First-principles data

Q: What does r2SCAN give for Zn4BeS3Se2 in R3m, No. 160?
A: The directionally averaged hole effective mass (harmonic mean) is 0.431 m_e.

Q: What does r2SCAN give for Cu2MgSiSTe3 in Cm, No. 8?
A: The directionally averaged hole effective mass (harmonic mean) is 0.374 m_e.

Task: estimate the LDA result for ZrTeS4 in C2/m.
Answer: directionally averaged hole effective mass (harmonic mean) 0.194 m_e

Q: What does r2SCAN give for B5N2P2As in Cm (remark: doubtful)?
A: The directionally averaged hole effective mass (harmonic mean) is 0.332 m_e.